Crystal; Space group; Method; Result
Pd4SrP2; P42/mnm, No. 136; DFT (r2SCAN); "mean Bader basin volume V_Bader of Sr 16.8 Å3; mean Bader basin volume V_Bader of Pd 16.8 Å3; mean Bader basin volume V_Bader of P 16.7 Å3"
Ti3Ac2Cs2O10; I4/mmm, No. 139; DFT (r2SCAN); "mean Bader basin volume V_Bader of Cs 31.7 Å3; mean Bader basin volume V_Bader of Ac 19.7 Å3; mean Bader basin volume V_Bader of Ti 7.0 Å3; mean Bader basin volume V_Bader of O 13.0 Å3"
MgCaSi2O6; C2/c, No. 15; DFT (r2SCAN); "mean Bader basin volume V_Bader of Ca 11.5 Å3; mean Bader basin volume V_Bader of Mg 5.5 Å3; mean Bader basin volume V_Bader of Si 2.8 Å3; mean Bader basin volume V_Bader of O 17.1 Å3"
Al2CaS4; Cccm, No. 66; DFT (r2SCAN); "mean Bader basin volume V_Bader of Ca 14.5 Å3; mean Bader basin volume V_Bader of Al 5.0 Å3; mean Bader basin volume V_Bader of S 32.0 Å3"